At the r²SCAN+rVV10 level, dicarbonyl(cyclopentadienyl)(ethyl)ruthenium adsorbed on a full inhibitor layer of acetylacetone (enol) (bound by Hacac → C5H7O2* + ½ H2; 2.5 per nm²), less one molecule per cell, on bare Ru(0001) slab (surface cell area 1.57 nm²) (remark: it binds more strongly between the inhibitors) shows a closest H···Ru contact, H of the molecule to Ru of the surface of 2.79 angstrom, a Δz of the precursor's Ru from the undisturbed layer's top heavy atom, positive above it of 2.6 angstrom and a net Bader charge on the adsorbed molecule of -0.02 e.

At the HSE06 level, an O atom (bonded to 1 Si at 1.65 Å and 2 In at 2.17 to 2.18 Å; 3.1 Å from the defect's centre; 0.1 Å into the amorphous InGaZnO4 from the interface) at an O vacancy with added N (charge +4; spin moment 1 μB; 0.4 Å into the amorphous SiO2 from the interface) in a stack of bilayer of a-SiO2 on top of a-InGaZnO4 (remark: one small model of the interface; includes a wider rearrangement of the stack; atoms move off their sites; the passivant doesn't stay bonded at the defect) shows a q_IAO(O) in the ground state of -0.84 e.

According to B2GP-PLYP-D3(BJ)//ωB97X-D3(BJ), the gas-phase dissociative electron attachment e⁻ + InMe2Et → InMe2 + C2H5⁻ (remark: not checked against measurements) has a 0 K thermochemical limit for the reaction of 2.76 eV.

According to PBEsol, rhodium cluster containing 5 atoms, supported on molybdenum(110) (unreacted with the surface) (remark: the same calculation in r2SCAN+rVV10 missed its lab check) has an energy of the heaped or upright form less the flat-lying form of 2.52 eV.

At the transition-state theory on rev-vdW-DF2//r²SCAN+rVV10 level, RuO4 adsorbed on a full inhibitor layer of hexafluoroacetylacetone (enol) (bound by Hhfac → C5HO2F6* + ½ H2; 2.7 per nm²) on bare Cu(111) slab (1.48 nm² supercell, gas pressure 10 Pa) (remark: not checked against measurements; the inhibitors move aside, over an unknown barrier; with estimated vibrations) shows a common logarithm of the fraction of sites occupied by the intact molecule at equilibrium at 250 °C, disregarding reactions of 0.0.

At the HSE06 on r²SCAN geometries level, an O atom (bonded to 2 Ga and 1 Zn; 2.66 Å from the defect) at an O vacancy (charge 0; the missing O was bonded to 2 Ga and 2 Zn; nearest metals Ga at 1.2 Å, Zn at 1.8 Å, Zn at 1.9 Å, Ga at 2.6 Å and Ga at 2.9 Å) in reduced-density amorphous InGaZnO4 (ρ = 5.53 g cm⁻³) (remark: such values missed their lab check; a learned potential made the glass) shows a ¹⁷O quadrupolar coupling constant C_Q of 5.27 MHz.

At the rev-vdW-DF2//r²SCAN+rVV10 level, the etch step (*O)3TiF + HF(g) → (*O)2TiF2···*OH (HF adding across the Ti-O back bond; Ti in place of the reacting Si atom) on (101) surface of α-cristobalite SiO2 with a single-silanol density of 4.9 nm⁻² (cell area 1.63 nm²) (remark: r2SCAN+rVV10 missed its lab check on barriers) shows an activation energy from the adsorbed state of 0.28 eV, a transition-state energy minus the sum of the isolated reactant energies of -0.09 eV, a reverse barrier height of 0.35 eV and an overall barrier height (largest energy of any state relative to any preceding state) of 0.28 eV.

According to HISS, an O vacancy with added S near the interface of amorphous Al2O3 on amorphous InGaZnO4 (0.4 Å into the amorphous Al2O3 from interface 2) (remark: one site in one model; includes a wider rearrangement of the stack; its depth differs with its charge; the same calculation in HSE06 missed its lab check) has a thermodynamic transition level ε(+4/+2) relative to the valence band maximum of amorphous InGaZnO4 of 1.79 eV.

According to rev-vdW-DF2, the reaction Rh(C2H4)2(acac)(g) + 18 O3(g) → Rh(s) + 9 CO2(g) + 11/2 H2(g) + 18 O2(g) + 2 H2O(g) (acac: acetylacetonate) (remark: this method missed its lab check, putting depositions too far uphill) has a ΔEel for the reaction of -59.52 eV, a reaction Gibbs energy at 200 °C with all gaseous species at partial pressures of 1 bar of -70.24 eV, a reaction Gibbs energy at 300 °C with all gaseous species at partial pressures of 1 bar of -72.33 eV and a reaction Gibbs energy at 400 °C with all gaseous species at partial pressures of 1 bar of -74.39 eV.

At the DLPNO-CCSD(T)/CBS//B3LYP-D4 plus ωB97M-V/SMD solvation level, the aq. reaction producing SiH2(OH)(GeH3) + H2 from H2O + SiH3(GeH3) (undissociated solutes at 1 mol L⁻¹ in pure water, no explicit solvent molecules) (remark: checked against only a few measurements) shows a change in Gibbs energy on reaction at 25 °C of -48.7 kJ mol⁻¹.

At the RPBE on rescaled r²SCAN geometries level, a free-standing (100) nanofilm (thickness 0.64 nm) of titanium nitride in #225 (3 ML, T = 300 K, I ∥ [011]) (remark: not checked against measurements) shows a Sharvin conductance per unit width with EF shifted by -0.2 eV of 8.96 G₀/nm, a Sharvin conductance per unit width with EF shifted by -0.1 eV of 9.42 G₀/nm, a Sharvin conductance per unit width with EF shifted by +0.1 eV of 9.92 G₀/nm and a Sharvin conductance per unit width with EF shifted by +0.2 eV of 10.2 G₀/nm.

According to ωB97M-V/SMD//B3LYP-D4 with no outer waters, [Ce(HO2)3(H2O)4]⁺ in aqueous solution (roughly bicapped square antiprismatic, singlet, ligand bound by 3 O and 3 OH, protonated at coordinated O ×3; ligand, in any protonation state: peroxide) has a lowest Wiberg bond order from Ce to the ligand's O of 0.84, a highest Wiberg bond order from Ce to the ligand's O of 0.85, a lowest Wiberg bond order from Ce to the ligand's OH of 0.29, a highest Wiberg bond order from Ce to the ligand's OH of 0.30, a Ce–Ow Wiberg bond index (min) of 0.29 and a maximum Ce–OH₂ Wiberg bond index of 0.32.